[r2SCAN] HfZrPd4Al2 [P-6m2]: average QTAIM atomic volume of Hf = 14.0 Å3, average QTAIM atomic volume of Zr = 14.0 Å3, average QTAIM atomic volume of Pd = 22.7 Å3, average QTAIM atomic volume of Al = 8.3 Å3